DFT results

* Si(100)-(2×1), with one Cl on each dimer atom, reaction Cl* + Hf(NEtMe)4 → NEtMe* + HfCl(NEtMe)3 (Hf(NEtMe)4 = tetrakis(ethylmethylamido)hafnium), 1.18 nm² cell: optB88-vdW//r²SCAN+rVV10 (remark: not checked against measurements) energy of the separated products relative to the separated reactants -0.78 eV, reaction energy including product desorption, relative to the separated reactants, with the surface annealed -0.90 eV
* clean WC(0001) (W-terminated), reaction Hf(NEtMe)4 → C12H31HfN4* + H* (by C-H scission; Hf(NEtMe)4 = tetrakis(ethylmethylamido)hafnium), cell footprint 0.88 nm²: optB88-vdW//r²SCAN+rVV10 (remark: not checked against measurements) energy of the adsorbed products relative to the separated reactants, with surface annealing -4.20 eV
* clean Mo(110) surface, reaction CHO2* + H2 → HCOOH + H* at a full inhibitor layer of HCOOH (bound by HCOOH → CHO2* + ½ H2; 7.2 per nm²), cell footprint 1.54 nm²: r²SCAN+rVV10 (remark: this method missed its lab check on layers' densities and losses) E(adsorbed products) − E(separated reactants) 0.46 eV, energy of the separated products relative to the separated reactants 1.76 eV, energy required to desorb the gaseous product 1.29 eV
* bare Ru(10-10), reaction MoOCl4 → MoOCl3* + Cl*, 0.92 nm² cell: optB88-vdW//r²SCAN+rVV10 (remark: not checked against measurements; its electronic state is in doubt; other bonds change too; r2SCAN+rVV10's magnetism here may be an artefact) energy of the adsorbed products relative to the separated reactants, with surface annealing -6.53 eV
* Si-OH/Ge-H-terminated Si0.5Ge0.5(100), every dimer having OH on its Si and H on its Ge, on alternate sides of the row, reaction Ge-H* + MoOCl4 → Ge-MoOCl3* + HCl, cell footprint 1.22 nm²: rev-vdW-DF2//r²SCAN+rVV10 (remark: not checked against measurements; one random arrangement of the alloy) E(adsorbed products) − E(separated reactants) -0.87 eV, energy of the separated products relative to the separated reactants -0.87 eV, energy required to desorb the gaseous product 0.00 eV
* OH-terminated disordered RuO2 layer on Ru(0001) at 3.8 OH/nm², modelling native ruthenium oxide, reaction O-H* + Hf(NMe2)4 → O-Hf(NMe2)3* + HNMe2 (Hf(NMe2)4 = tetrakis(dimethylamido)hafnium) at a full inhibitor layer of acetylacetone (enol) (bound by Hacac + OH* → C5H7O2* + H2O; 2.5 per nm²), less one molecule per cell,, cell footprint 1.57 nm²: r²SCAN+rVV10 (remark: not checked against measurements; one patch of a glass that a learned potential made; other bonds change too) E(adsorbed products) − E(separated reactants) -2.91 eV, energy of the separated products relative to the separated reactants -3.25 eV
* non-crystalline Al2O3 with 7.2 surface OH groups per square nanometer, reaction O-[C8H11O2Si]* + MoO2Cl2 → O-MoOCl2(O[C8H11O2Si])* at a full inhibitor layer of trimethoxy(phenyl)silane (bound by SiPh(OMe)3 + H* → SiC8H11O2* + CH4O; 1.8 per nm²), cell footprint 1.11 nm²: r²SCAN+rVV10 (remark: not checked against measurements; one patch of a glass that a learned potential made; the slab has a lower form) E(adsorbed products) − E(separated reactants) -1.08 eV
* TiN(111) with NH adsorbed at full coverage in the would-be N positions of the next layer, reaction N-H* + Hf(OtBu)4 → N-Hf(OtBu)3* + tBuOH (Hf(OtBu)4 = tetrakis(tert-butoxo)hafnium), cell footprint 1.47 nm²: optB88-vdW//r²SCAN+rVV10 (remark: not checked against measurements) energy of the separated products relative to the separated reactants -0.67 eV